Computed values

1. rock-salt PbSe [Fm-3m], Si on Pb's site: r2SCAN+rVV10 with HSE06 band edges (remark: this method missed its lab check on levels) ZPL energy for electron capture by the +1 charge state 0.55 eV, dFC (electron capture, initial charge state +1) 0.43 eV, classical electron capture barrier for charge state +1 0.01 eV